DFT results

RPBE//rev-vdW-DF2 gives CH₃CH₂OH(ads) → CH₃CH₂O(ads) + H(ads) on Ru(0001) with 0.6 nm⁻² of preadsorbed para-cymene (1.59 nm² cell, cymene: p-cymene) (remark: any barrier to entering the layer is left out) a TS energy vs. gas-phase reactant of 0.81 eV.
r2SCAN+rVV10//rev-vdW-DF2 gives the reaction Rh(EtCp)(chd)* → Rh(EtCp)* + chd* on Rh(211) precovered with 7.9 O per nm² (1.78 nm² cell, chd: 1,3-cyclohexadiene) (remark: the same calculation in rev-vdW-DF2 missed its lab check on clean surfaces' barriers; the layer rearranges into a higher form than its reference, and a lower one may exist; the slab's lower magnetic state isn't used) a TS energy vs. gas-phase reactant of -1.76 eV.